At the DFT (PBE) level, hexagonal Dy$_5$Ge$_3$As in #193 shows a volume of 24.2 Å³ per atom.
At the HSEsol level, monoclinic CaCu$_2$TeBr$_2$ in #12 shows a formation energy of -1.20 eV per atom.
At the r2SCAN+rVV10 level, monoclinic AcGeN in #12 shows a formation energy of -0.90 eV per atom.
According to r2SCAN meta-GGA, monoclinic NaYSe$_2$ in #10 has a formation energy of -1.94 eV per atom.
At the HSE06 hybrid DFT level, orthorhombic Tl$_3$VO$_4$ in #31 shows a calculated least direct gap of 3.58 eV.
At the r2SCAN meta-GGA level, orthorhombic Ag$_3$Pd$_5$O$_{12}$ in #71 shows a largest atomic moment of 0.24 μB, a magnetisation of 0.04 T, a size of the spin polarisation at Fermi level of 55 % and a lead of parallel spins over the best other order of 4 meV per magnetic atom.
According to r2SCAN+U+rVV10, orthorhombic CoMnO$_2$ in #33 has a volume of 12.5 Å³ per atom.
According to HSE06 hybrid DFT, tetragonal Ba$_2$ZnF$_6$ in #139 has a calculated band gap of 7.41 eV.